## Y2Rh5Ga4 [No. 69]
r²SCAN results
cell volume per atom: 17.8 Å^3/atom

## CsTlBr2 [R-3m]
r2SCAN+rVV10 results
formation enthalpy: -1.46 eV atom⁻¹